Calculated properties

- cubic CaGe2S5 [Fd-3m, cubic]: r2SCAN+rVV10 with independent particles and HSE06's gap, at long wavelengths long-wave birefringence by independent particles 0.000
- hexagonal K2ZnPF [P63/mmc, hexagonal]: r2SCAN+rVV10 with independent particles and HSE06's gap, at long wavelengths long-wave birefringence by independent particles 0.446, long-wave refractive index by independent particles 2.18